First-principles data

zirconium on the silicon site near the interface of o-Hf$_{0.5}$Zr$_{0.5}$O$_2$(100) on a-SiO$_2$, 5.9 Å from interface 1 in a-SiO$_2$, coordinated by 4 O
functional: r²SCAN
remark: one site in one model; shallow levels aren't counted
stable charge across the gap of orthorhombic Hf0.5Zr0.5O2: 0.00 e